ordered CuS0.5Te0.5 (space group P4mm), point defect Br_{S}, dopant: Br, 12.5% / DFT-LDA / electronic density of states near the Fermi level (within about 0.4 eV): 0.560 states/eV per atom
CoPtNi2Ge2 (space group P4mm) / SOGGA / electronic density of states near the Fermi level (within about 0.4 eV): 0.836 states/eV per atom